Computed values

Ca2MgS3 (calcium magnesium sulfide) (Immm) was studied in rMS-RPBEl, where its hole mass (harmonic mean over directions) equals 0.555 m_e.